DFT results

We ran WC on GaCr in #227 (on the lattice of CrAl) and found that its magnetic moment per atom is 0.00 μB per atom.

We ran AM05 on ZnNiMn2C in #123 (spins 120° spiral) and found that its magnetic moment per atom is 0.00 μB per atom.

When InCo6Fe5 in #71 (-0.8% biaxial strain in the (001) plane) is calculated with HISS, the magnetic moment per atom is 2.09 μB per atom.

When RuMnBr6 in #12 (on the lattice of CuRuBr6) is calculated with HSE06, the magnetic moment per atom is 0.87 μB per atom.

When GaNiPt2 in #123 is calculated with r²SCAN+SOC, the magnetic moment per atom is 0.20 μB per atom.

We ran LAK on TiY3O in #221 and found that its magnetic moment per atom is 0.66 μB per atom.

When NiMnBaAs2 in #119 (spins up-up-down) is calculated with BEEF-vdW, the magnetic moment per atom is 0.20 μB per atom.

When AuFe4Mo in #216 (+1% biaxial strain in the (001) plane) is calculated with TM (remark: doubtful), the magnetic moment per atom is 1.10 μB per atom.

We ran LDA on UIrSi in Pnma (+1.5% biaxial strain in the (001) plane) and found that its magnetic moment per atom is 0.33 μB per atom.

We ran PBEsol on Pd9MoTa2 in #123 (+3.6% biaxial strain in the (001) plane, other dimensions held) (remark: doubtful) and found that its magnetic moment per atom is 0.34 μB per atom.

We ran r²SCAN on SnTi7 in #139 (remark: doubtful) and found that its magnetic moment per atom is 0.06 μB per atom.

When MoTi2CrN4 in #160 is calculated with OFR2, the magnetic moment per atom is 0.29 μB per atom.